First-principles data

Li2BaSnSe4 in I-42m
functional: r2SCAN+rVV10
mean atomic volume: 26.8 Å3/atom